Cu2O(100) with 5.6 bridging OH per 100 Å² (model for the native oxide on copper), reaction Ru(EtCp)2 → C14H17Ru* + H* (by C-H scission, and then H2O leaves to the gas, taking the surface's OH with it; Ru(EtCp)2 = bis(ethylcyclopentadienyl)ruthenium), 1.43 nm² supercell; HSE06-D3(BJ)//r2SCAN+rVV10 (remark: not checked against measurements); annealed-surface reaction energy, separated reactants to adsorbed products -1.09 eV; ΔEr for non-interacting reactants going to non-interacting products, with the surface annealed -0.64 eV; by-product desorption energy 0.45 eV
Si-O bond-breaking step in wet etching of low-k OSG (modeled by the Si(CH3)2(OH)-OSi(OH)3 cluster) by HF plus H3O⁺ in water, 1 M pre-complexed etchant, +3 explicit H2O, direct reaction, no adduct formed; ωB97M-V/SMD//B3LYP-D4 (remark: this method missed its lab check); electronic energy of the reactant complex relative to the isolated reactants -61.1 kJ mol⁻¹; electronic energy of the transition state relative to the separated reactants (Si-F forms, Si-O breaks and 3 H transfers) 11.2 kJ/mol; product complex (PC) electronic energy relative to infinitely separated reactants -71.2 kJ mol⁻¹
K2Au3 in Immm, r2SCAN structure, axes a < b < c; HSE06 hybrid DFT; resistivity–mean free path product for transport along a, constant-λ approximation 21.6 ×10⁻¹⁶ Ω m²; ρλ along the b axis at constant λ 20.8 ×10⁻¹⁶ Ω m²; c-axis ρ₀λ figure of merit in the constant-mean-free-path approximation 58.8 ×10⁻¹⁶ Ω m²; resistivity × mean free path (constant MFP, based on direction-averaged conductivity) 26.9 ×10⁻¹⁶ Ω m²
4H-SiC in P63mc, Ti on Si's site, on the quasi-cubic site of Si, net spin 0 μB at charge 0 and 1 μB at charge -1; DD-r2SCAN (remark: such values missed their lab check); 0 K emission peak width (FWHM) for capture of a VBM hole by the -1 charge state 0.41 eV
gas-phase dissociative electron attachment e⁻ + SiF3(NHtBu) → SiF2(NHtBu) + F⁻; B2GP-PLYP-D3(BJ)//ωB97X-D3(BJ) (remark: not checked against measurements); thermochemical threshold at 0 K 3.62 eV
P2* ⟶ 2 P* on RuAl(100) with Al termination; rev-vdW-DF2 (remark: not checked against measurements); reaction energy relative to isolated adsorbed species, without coadsorbate interactions -1.13 eV
an isolated pair of neutral Rb and Ir atoms, lowest electronic state found, relative to the separate atoms; scalar-relativistic ωB97M-V (remark: not checked against measurements; lacks spin-orbit coupling, which matters here); pair potential V(r) at r = 1.1 Å 142.7 eV; pair potential V(r) at r = 1.2 Å 89.61 eV; pair potential V(r) at r = 1.3 Å 56.37 eV; pair potential V(r) at r = 1.4 Å 35.21 eV; pair potential V(r) at r = 1.5 Å 21.63 eV; pair potential V(r) at r = 1.6 Å 12.94 eV
self-trapped hole center in the peroxide configuration (q = +2) in amorphous In-Ga-Zn oxide (2:1:3 cation ratio), on atoms within a few Å of an O site at the top of the valence band, originally bonded to Ga at 1.98 Å, Zn at 2.02 Å, In at 2.22 Å, In at 2.30 Å, Fermi level at the conduction band minimum, against the perfect film; DD-PBE0 (remark: a learned potential made the glass; not checked against measurements, and a related check on crystals missed; one site in one model); energy required to form the defect in charge state +2 4.17 eV
SiH3(ads) on O-precovered Ru(0001) with an O areal density of 5.9 × 10^14 cm⁻², surface cell area 1.02 nm²; RPBE//rev-vdW-DF2 (remark: the same calculation in rev-vdW-DF2 missed its lab check on clean surfaces); reaction energy of formation from gaseous SiH4 and gaseous H2 -1.28 eV; shift in adsorption energy vs. the clean surface (positive if weaker) 0.68 eV
2H-MoSe2 in P63/mmc, Mo-site La; r2SCAN+rVV10; Bader charge on La for defect charge state q = 0 1.52 e; Bader charge on La for defect charge state q = -1 1.49 e; Bader charge on La for defect charge state q = -2 1.46 e; Bader charge on La for defect charge state q = -3 1.43 e
clean GaAs(111)B-2×2, neutral Si atom on Ga's site, 1.66 nm² cell; RPBE//r2SCAN+rVV10 (remark: r2SCAN+rVV10 missed its lab check); energy change on moving the atom from the sixth to the fourth layer 0.01 eV
amorphous InGaZnO4 quenched at 270 K/ps, In atom (neighbours O at 2.04, 2.13 and 2.26 Å; nearest metal Ga at 3.26 Å; 3.55 Å from the defect) with the most spin in its sphere at an O vacancy holding one H (charge 0; as H on metal; the missing O was bonded to 2 In, 1 Ga and 1 Zn; nearest metals Ga at 1.8 Å, Zn at 1.8 Å, In at 2.3 Å, In at 3.5 Å and In at 3.6 Å); LAK on r2SCAN geometries (remark: not checked against measurements; a learned potential made the glass; the isotropic part lacks core polarization; this form is never the stable one in HSE06); A_iso(¹¹⁵In) 4777 MHz; principal ¹¹⁵In hyperfine coupling constant of least magnitude 4679 MHz; intermediate-magnitude principal value of the ¹¹⁵In hyperfine tensor 4685 MHz; principal ¹¹⁵In hyperfine coupling constant of greatest magnitude 4968 MHz
ZnO with dual cation substitution by Li (4.17%) and Ga (4.17%) in the layered-hexagonal (h-BN-type) phase, layers held planar, zero pressure, one Zn44Li2Ga2O48 SQS; r2SCAN+rVV10; effective CN of O 4.4; mean bond distance of O to its bonded neighbours 2.016 Å
gas-phase reaction ZnH(NEtMe) → ZnH2 + MeN=CHMe; transition-state theory on CCSD(T)//PBE0-D3(BJ) (remark: not checked against measurements); lg(k∞/s⁻¹) at T = 200 °C -4.6; lg(k∞/s⁻¹) at T = 300 °C -1.4; lg(k∞/s⁻¹) at T = 400 °C 0.9
dissociative electron attachment to gas-phase HfHCl yielding H⁻ and HfCl; CCSD(T)//ωB97X-D3(BJ) (remark: not checked against measurements); thermochemical threshold at 0 K 2.09 eV
TaNBr3(ads) on nitrogen-terminated ε-TaN(10-11); rev-vdW-DF2; nearest surface N distance from adsorbate Ta 2.02 Å; nearest-neighbor distance from adsorbate Ta to surface Ta 2.93 Å; nearest surface Ta distance from adsorbate Br 2.69 Å; nearest surface Ta distance from adsorbate N 2.10 Å; maximum Ta-Br bond length within the adsorbate 2.84 Å; adsorbate Ta–N bond length 1.85 Å
H3O⁺-mediated Si–O bond hydrolysis in Si(OH)3–OSi(OH)3 (SiO2 cluster model) in aqueous solution, 1 further explicit water, etchant at 1 mol/L, associative path; ωB97M-V/C-PCM//B3LYP-D4 (remark: this method missed its lab check; the change with temperature is unreliable; with so few waters the separated reactants lie too high, so the etchant seems too reactive); common logarithm of the transition-state theory (TST) rate per bond per second in 1 molar etchant at 80 °C 0.7; common logarithm of the transition-state theory (TST) rate per bond per second in 1 molar etchant at 160 °C 1.6
wurtzite ZnO with Cd on 8.33% of the cation sites, stress-free, one quasi-random Zn44Cd4O48 cell; r2SCAN+rVV10; cell volume normalised by the number of cation sites 24.03 Å³; axial ratio 1.607; mean wurtzite u value 0.3804
reaction in which aqueous acid, as H3O⁺, hydrolyzes the Zr–N bond of a ZrF3-NHZr(OH)3 cluster mimicking an oxidized zirconium nitride surface, 3 additional explicit water molecules, 1 M etchant, hydrolysis; LC-ωPBE-D3(BJ)/SMD//B3LYP-D4 (remark: this method missed its lab check; includes the metal's uptake of water; the metal may hold too few waters; forms with a further bridge, which can be much lower, were left out); complexation free energy at 25 °C (reactant complex minus separated reactants) -166.9 kJ mol⁻¹; free energy barrier to Zr–N bond breaking measured from the isolated reactants at 25 °C -106.2 kJ mol⁻¹; Gibbs free energy of the product complex relative to the separated reactants at 25 °C -234.9 kJ mol⁻¹
the gas-phase oxidative addition Ir(C2H4)(acac) + NH3 → IrH(C2H4)(acac)(NH2), acac: acetylacetonate; transition-state theory with Eckart tunneling on ωB97M-V//ωB97X-D3(BJ) (remark: this method missed its lab check on rates; overstated, as the saddle lies below the reactants; may be far slower at low pressure; the pair may be trapped as a complex); log10 k at 100 °C (high-pressure limit, k in cm³ molecule⁻¹ s⁻¹) -9.3; log10 k at 200 °C (high-pressure limit, k in cm³ molecule⁻¹ s⁻¹) -9.3; log10 k at 300 °C (high-pressure limit, k in cm³ molecule⁻¹ s⁻¹) -9.5; log10 k at 400 °C (high-pressure limit, k in cm³ molecule⁻¹ s⁻¹) -9.9
MgCu4In in F-43m, grain-boundary-free, perfectly rough surfaces (p = 0), orientationally averaged; r2SCAN + spin-orbit coupling + a Boltzmann size-effect model (remark: not checked against measurements; its bulk resistivity comes from a calculation that missed its lab check); resistivity of a 5 nm wide square wire at 295 K 26.6 μΩ-cm; resistivity of a 10 nm wide square wire at 295 K 17.6 μΩ-cm; resistivity of a 20 nm wide square wire at 295 K 13.1 μΩ-cm; resistivity of a 50 nm wide square wire at 295 K 10.5 μΩ-cm
Al3Zr in I4/mmm, off-center C_Al, Al 4e site, D0_23 structure; RPBE (remark: not checked against measurements); formation energy relative to the most stable C site in the extreme Al-rich limit, where a native defect has zero formation energy 2.09 eV; formation energy relative to the most stable C site in the extreme Zr-rich limit, where a native defect has zero formation energy 1.25 eV; ΔEf relative to the most stable C site (midpoint chemical potentials) 1.65 eV
gas-phase bond fission of TaFCl yielding TaCl + F; r2SCAN-D4//ωB97X-D3(BJ) (remark: not checked against measurements; includes a large, rough spin-orbit shift; a ground state's spin is unsure); bond strength (BDE, 0 K) 6.98 eV
gas-phase reaction Si(SH)4 → Si(SH)3 + SH; r2SCAN-D4//PBE0-D3(BJ) (remark: not checked against measurements); bond-breaking enthalpy at 298 K 344.0 kJ mol⁻¹